Computed values

formula & case & method & remark & smallest bonded Zn–O distance [angstrom] & maximum Zn–O bond length [angstrom] & Zn(surface)-F(adsorbate) bond distance [angstrom] \\
\hline
hydroxylated w-ZnO(0001) with a bridging OH coverage of 5.6 nm⁻² & surface Zn atom (bonded to 4 O, and to F of the adsorbate; 1.1 Å below the adsorbate-free surface's top heavy atom) beside intact adsorbed ClF3, adsorbate coverage of 0.92 per nm² & r2SCAN+rVV10 & the slab has an unscreened polarization field; partly dissociated, with a bond stretched by over 18%; at best metastable, as a reacted form is lower; a bond of the surface opens & 2.00 & 2.19 & 2.05 \\